Calculated properties

According to GGA-PBEsol, Sc$_2$InSe (scandium indium selenide) in R3m, no. 160 (cell parameters taken from Sc$_2$InS) has a calculated band gap of 0.00 eV. At the PET-OMAD-S (machine-learned potential) level, the Sc-Au-Pd compound ScAuPd in P4/mmm, no. 123 shows a bulk modulus of 131 GPa.